| compound | symmetry | case | functional | remark | result |
|---|---|---|---|---|---|
| YAG (yttrium aluminium garnet) | Ia3̄d | chromium incorporated on the yttrium sublattice | HSE06 | the carriers may be the host's own; a charge may not be stable; this method missed its lab check | highest stable charge 2 e |
| hydrogen-terminated diamond (111) surface with one H on each surface C | - | band of the C-H stretch of CH3 bonded to N (3 modes per cell) at the reacting site after the step C-H* + Hf(NMe2)4 → C-Hf(NMe2)3* + HNMe2, 0.9 nm² cell | PBEsol | not checked against measurements; the product may have lower forms | infrared intensity (per cell, field normal to the surface) 0.3 km/mol |
| monoclinic HfO2 | P21/c | Nb on Hf's site next to Zr on Hf's site, charge -1, spin 1, about C1 symmetry, nucleus: Hf with 7 O at 2.04 to 2.26 Å, 3.41 Å from the atom with the most spin | HSE06 | hardly checked against measurements for such a metal; the isotropic part lacks core polarization | isotropic ¹⁷⁷Hf hyperfine coupling a 5.67 MHz; axial ¹⁷⁷Hf hyperfine coupling b (A∥ = a + 2b) -0.13 MHz |
| (La, Sc)-codoped ZrO₂ in the antipolar Pbca structure (3.12% and 3.12% cation substitution, respectively, with compensating vacancies at 1.56% of O sites) | - | stress-free, one quasi-random Zr30LaScO63 cell | r²SCAN+rVV10 | - | effective coordination number of La 6.3; mean bond length of La 2.403 Å; effective coordination number of Zr 6.7; mean bond length of Zr 2.146 Å; effective coordination number of Sc 6.7; mean bond length of Sc 2.171 Å |
| aluminum-doped CdTe (F-43m) with a dopant concentration of 9.0×10²⁰ atoms/cm³ (6.25% of the cadmium replaced) | - | periodic array of neutral dopants, at the undoped r2SCAN+rVV10 lattice, no spin-orbit coupling | LAK on r²SCAN geometries | the same calculation in HSE06 missed its lab check | calculated change in the band gap on doping (between the host-like band edges) -0.027 eV |
| TiSi2 | Fddd | C54 structure, axes b < a < c, in uniaxial strain normal to (010), lateral lattice held | r²SCAN | past the first instability in r2SCAN | true tensile stress (at 18% tensile strain) 29.5 GPa; true tensile stress (at 19.4% tensile strain) 29.6 GPa; true tensile stress (at 21% tensile strain) 29.5 GPa; true tensile stress (at 24% tensile strain) 28.5 GPa |
| cubic indium monophosphide (InP) | F4̄3m | P knock-on, bonded to 4 In, 144-atom cell at 0 K, kicked along [-0.2 -1 -0.57], 29° from pointing at a bonded neighbour, on a line that passes 1.2 Å from the In atom 2.2 Å ahead, one trajectory after a recoil of 14.3 eV | r²SCAN molecular dynamics | - | distance of the struck atom from its site (at 3.59 fs) 0.34 Å; distance of the struck atom from its site (at 6.06 fs) 0.56 Å; distance of the struck atom from its site (at 8.69 fs) 0.78 Å; distance of the struck atom from its site (at 11.67 fs) 0.99 Å; distance of the struck atom from its site (at 17.19 fs) 1.28 Å; distance of the struck atom from its site (at 26.14 fs) 1.65 Å |
| 4H-SiC(0001), with one OH on each top Si atom | - | band of the torsion of OH bonded to Si (mixed with the motion of the slab's own bonds; 3 modes per cell) at the reacting site before the step O-H* + HfCl4 → O-HfCl3* + HCl, 1.0 nm² cell | rev-vdW-DF2 | not checked against measurements; an idealized termination; less sure, as it couples to atoms that were held | infrared intensity (per cell, field normal to the surface) 0.1 km/mol |
| wurtzite aluminium nitride | P6₃mc | sulfur-zinc pair (S_{N}–Zn_{Al}), charge +1, spin 1/2, about Cs symmetry | HSE06 | - | net spin on all the Al atoms 0.00 electrons; net spin on all the N atoms 0.90 electrons; net spin on all the S atoms 0.04 electrons; net spin on all the Zn atoms 0.05 electrons |
| monoclinic gallium sesquioxide | - | phosphorus incorporated on the oxygen sublattice, on the O site with 4 Ga neighbours at a mean 2.01 Å, net spin 0 μB at charge +5 and 1 μB at charge +4 | r²SCAN | it has rearranged away from the named sites; the same atoms are lower as another defect; one charge is never the lowest (negative U); an unsure charge correction; such values missed their lab check | relaxation energy (charge +5, from the geometry of charge +4) 2.09 eV; Huang Rhys factor (charge +5, from the geometry of charge +4) 38; effective phonon energy (charge +5, along the +5/+4 configuration coordinate) 52 meV; effective phonon energy (charge +4, along the +5/+4 configuration coordinate) 33 meV |
| single nitrogen vacancy near the interface of fully strained Al₀.₂₅Ga₀.₇₅N on (0001)-oriented GaN | - | 3.5 Å into the Al0.25Ga0.75N from interface 1, the Ga face, (0001), of GaN against Al0.25Ga0.75N, total charge +1, reaction: the N vacancy + H2 → 2 H on its cations | r²SCAN | one path at one site in one model; the H2 is bound to the site; only H's modes are counted; not checked against measurements | zero-point correction to the forward barrier (with hydrogen) -0.118 eV; zero-point correction to the forward barrier (with deuterium) -0.084 eV; zero-point correction to the reverse barrier (with hydrogen) -0.052 eV; zero-point correction to the reverse barrier (with deuterium) -0.037 eV; zero-point correction to the reaction energy (with hydrogen) -0.066 eV; zero-point correction to the reaction energy (with deuterium) -0.047 eV |
| β-Si₃N₄(0001) slab terminated by 6.0 NH₂ and 6.0 NH per square nanometer of surface | - | C atom (bonded to 3 H and C; one of 8 alike) of intact adsorbed Ti(OiPr)4, coverage 0.67 per nm² | r²SCAN ΔSCF on r²SCAN+rVV10 geometries | not checked against measurements | initial-state part of the C 1s shift (relative to C bonded to 3 H and C in gaseous Ti(OiPr)4) -0.46 eV |
| V_O + N near the interface of amorphous Al₂O₃ on beta-Ga₂O₃(2̄01) | - | 1.1 Å into the amorphous Al2O3 from interface 1 | HSE06 | one site in one model | net spin moment (charge state +1) 0.00 μB; length of the N atom's shortest bond, to O (charge state +1) 1.543 Å; intrinsic atomic orbital (IAO) charge of the N atom (charge state +1) -0.67 e |
| hydrogenated amorphous carbon (a-C:H, 36 at.% H, C₉₆H₅₄ cell) | - | reaction C=C + NH3 → C(NH2)-CH of one molecule with one C=C bond, at one 1.35 Å bond picked for a low transition state and for a low product, with the attacked C bonded to 1 H and 2 C, and the double bond's other C to 1 H and 2 C at angles of 118° and 126° to the bond | rev-vdW-DF2 on r²SCAN+rVV10 geometries | not checked against measurements; the glass is a bond-switching model | energy of the molecule beside the bond before it reacts (relative to the free gas and the empty glass) -0.39 eV |
| gaseous CoMe(CO)2 | - | name: dicarbonyl(methyl)cobalt | G0W0@ωB97X-D3(BJ)//ωB97X-D3(BJ) | not checked against measurements | binding energy of occupied level 7 (counted from the highest, with levels of like energy grouped) 10.1 eV; binding energy of occupied level 8 (counted from the highest, with levels of like energy grouped) 10.2 eV; binding energy of occupied level 9 (counted from the highest, with levels of like energy grouped) 10.5 eV; binding energy of occupied level 10 (counted from the highest, with levels of like energy grouped) 11.0 eV; binding energy of occupied level 11 (counted from the highest, with levels of like energy grouped) 12.7 eV; binding energy of occupied level 12 (counted from the highest, with levels of like energy grouped) 12.8 eV |
| As-vacancy defect close to the Al₂O₃-on-InAs(001) interface (InAs termination: In) | - | 2.0 Å into the InAs from interface 1, the upper cation-terminated (001) face of InAs against Al2O3, at a site bonded to 4 In | TASK | one site in one model; one charge is only metastable; a nearby site is lower; a lower state of another sort isn't counted; includes a wider rearrangement of the stack; the defect moves or rebonds away from this site; not converged with the cell's size; the same calculation in HSE06 missed its lab check | transition level above valence band of InAs (+2/+1) -0.10 eV; transition level above valence band of InAs (+1/-1) 0.91 eV |
| gaseous CHI | - | name: iodomethylene | binary-encounter-Bethe (BEB) theory on G0W0 levels//ωB97X-D3(BJ) | not checked against measurements; a ground state's spin is unsure | electron-impact ionization rate coefficient (Maxwellian electrons, kT = 2 eV) 3.7e-16 m³/s; electron-impact ionization rate coefficient (Maxwellian electrons, kT = 3 eV) 2.6e-15 m³/s; electron-impact ionization rate coefficient (Maxwellian electrons, kT = 5 eV) 1.5e-14 m³/s; electron-impact ionization rate coefficient (Maxwellian electrons, kT = 10 eV) 6.7e-14 m³/s |
| product-side complex of the gas-phase protolysis Zr(N(CH₃)₂)4 + HCOOH = Zr(N(CH₃)₂)3(HCOO) + HN(CH₃)₂ | - | singlet | ωB97X-D3(BJ) | - | Zr-N distance (bond that the reaction breaks) 2.53 Å; Zr-N Mayer bond order (bond that the reaction breaks) 0.23; H-O distance (bond that the reaction breaks) 2.67 Å; H-O Mayer bond order (bond that the reaction breaks) 0.00; Zr-O distance (bond that the reaction forms) 2.29 Å; Zr-O Mayer bond order (bond that the reaction forms) 0.88 |
| entrance-channel complex of the gas-phase Al(CH₃)₂Cl + PH₃ → Al(CH₃)₂(PH₂) + HCl protolysis | - | singlet | PW6B95-D3(BJ)//ωB97X-D3(BJ) | not checked against measurements | enthalpy at 298 K relative to the separated reactants -49.7 kJ/mol |
| (2×1) Si(100) with one iodine atom chemisorbed on each atom of the surface dimers | - | etch step (*Si)2(*SiI)SiI + HF(g) → (*Si)2(*SiI)SiF + HI(g) (HF replacing I), 1.18 nm² cell | r²SCAN+rVV10 | not checked against measurements; includes the strain of a crowded layer | adsorption energy before reaction (negative if bound) -0.23 eV; reaction energy (from the separated reactants to the separated products) -0.38 eV; reaction energy (from the separated reactants to the adsorbed products, before desorption) -0.67 eV; desorption energy of the gaseous product 0.29 eV |
| α-gallium mononitride | - | calcium-magnesium pair (Ca_{Ga}–Mg_{Ga}), charge 0, spin 1, about C1 symmetry, nucleus: Ga with 4 N at 1.92 to 1.95 Å, 1.93 Å from the atom with the most spin | DD-PBE0 on HSE06 geometries | - | net spin on the atom (in its Voronoi cell) -0.006 electrons |
| the aqueous cleavage of the Si-Si bond of SiH2F-SiH3 (a cluster model of silicon) by water (helped by NH3) | - | 3 further explicit waters, etchant at 1 mol/L, associative path | LC-ωPBE-D3(BJ)/SMD//B3LYP-D4 | this method missed its lab check | Gibbs energy barrier at 25 °C (largest rise from the reactants or any minimum reached first) 52.7 kJ/mol; log10 of the Eyring rate per bond in s⁻¹ (25 °C, 1 mol/L of etchant) 3.6 |
| amorphous indium gallium zinc oxide with an atomic ratio of In:Ga:Zn = 1:3:6 | - | O atom (bonded to 1 Ga and 2 Zn at 1.84 to 1.94 Å), defect-free, quenched sample 6 | HSE06 on r²SCAN geometries | such values missed their lab check; a learned potential made the glass | quadrupole coupling C_Q of ¹⁷O 5.09 MHz |
| Cd-doped wurtzite ZnO with Cd on 8.33% of cation sites | - | (0001) film at -2% biaxial strain, one quasi-random Zn44Cd4O48 cell, lowest unconstrained path found for polarization reversal in 48 formula units | LDA | not checked against measurements | switching barrier 72.2 meV per formula unit |